compound & case & theory & remark & result \\
\hline
Ru(0001) (clean surface) & reaction HfI4 → HfI3* + I* at a full inhibitor layer of butylphosphonic acid (bound by BuPO3H2 → PC4H10O3* + ½ H2; 5.7 per nm²), surface cell area 1.57 nm² & optB88-vdW//r2SCAN+rVV10 & not checked against measurements; from a constrained structure, not a true saddle; the inhibitors move aside, over an unknown barrier; the reference layer relaxed to a lower form & ΔE‡ relative to the separated reactants 6.14 eV; energy barrier with respect to the adsorbed state 6.86 eV; shift of the transition-state energy by the inhibitor, inhibited less uninhibited surface, each at its best site 10.78 eV \\
amorphous SiO₂ with 4.1 OH/nm² & reaction O-H* + Ru(C6H6)(chd) → O-Ru(C6H6)(chd·H)* (Ru(C6H6)(chd) = (benzene)(1,3-cyclohexadiene)ruthenium) at a full inhibitor layer of acetic acid (bound by AcOH + OH* → C2H3O2* + H2O; 3.4 per nm²), surface cell area 1.45 nm² & HSE06-D3(BJ)//r2SCAN+rVV10 & not checked against measurements; a spectator ligand has slipped on or left its metal; one patch of a glass that a learned potential made; the slab has a lower form & ΔE‡ relative to the separated reactants 2.20 eV; energy barrier with respect to the adsorbed state 2.99 eV; shift of the transition-state energy by the inhibitor, inhibited less uninhibited surface, each at its best site 2.53 eV; ΔE_rxn (separated reactants → adsorbed products) 0.76 eV \\